Simulation summary

| formula | system | functional | shortest interfacial Mo-Rh bond, adsorbate Mo to substrate Rh [Å] |
|---|---|---|---|
| MoF6 on clean Rh(111) | adsorbed without dissociation, 1.01/nm² | rev-vdW-DF2 | 2.31 |